4H-SiC [P63mc], C on Si's site next to interstitial H, 4H polytype, charge 0, spin 1/2, on the hexagonal site of Si, about Cs symmetry, nucleus: H with 1 C at 1.09 Å, part of the defect, 1.65 Å from the atom with the most spin; r²SCAN on HSE06 geometries; ¹H isotropic hyperfine coupling constant -29.2 MHz; ¹H anisotropic hyperfine constant b (A∥ = a + 2b) 23.8 MHz; spin density integrated over the atom's Voronoi cell 0.053 electrons